Simulation summary

Calculations on MgNiPtZn (F-43m) with DFT-LDA yield a DOS near E<sub>F</sub> (about ±0.2 eV) of 0.452 states/eV per atom and a Fermi velocity averaged over the Fermi surface of 5.656 10⁵ m/s.
With DFT-LDA, we obtain for trigonal W<sub>3</sub>S<sub>2</sub>Se<sub>4</sub> (P3m1) (remark: doubtful: it includes the strain energy of another functional's geometry) an E<sub>f</sub> of -0.47 eV atom⁻¹.
With RPA@r2SCAN, we obtain for tetragonal LiGaO<sub>2</sub> (I-42d) an E<sub>f</sub> of -2.26 eV atom⁻¹.
Calculations on AgAuIn4 (P4/mmm) with r²SCAN yield an E<sub>f</sub> of -0.18 eV atom⁻¹.